- FeNi$_{2}$Pt (P2/m), (010) plane strained biaxially by +0.75%: GGA-PBEsol DOS within ~0.4 eV of E$_{F}$ 0.952 states/eV per atom, spin polarization near E$_{F}$ -49.82 %, largest single-site spin moment (m$_{max}$) 2.960 μ_B, strain energy 0.932 meV per atom, average of the two in-plane principal stresses (tension taken as positive) 1.857 GPa
- CHf$_{2}$N (R$\bar{3}$m): GGA-PBE DOS within ~0.4 eV of E$_{F}$ 0.220 states/eV per atom
- MnPd2 (Pnma), +1% uniaxial strain along [001]: GGA-PBE DOS within ~0.4 eV of E$_{F}$ 0.482 states/eV per atom, largest single-site spin moment (m$_{max}$) 3.782 μ_B [experiment: unstrained MnPd2 (orthorhombic, Pnma): ordered moment 4 μB (powder, for Mn, sample with 32 at% Mn, neutron diffraction)]
- AgAlO$_{12}$Sb$_{4}$ (P2/m): PW91 DOS within ~0.4 eV of E$_{F}$ 0.064 states/eV per atom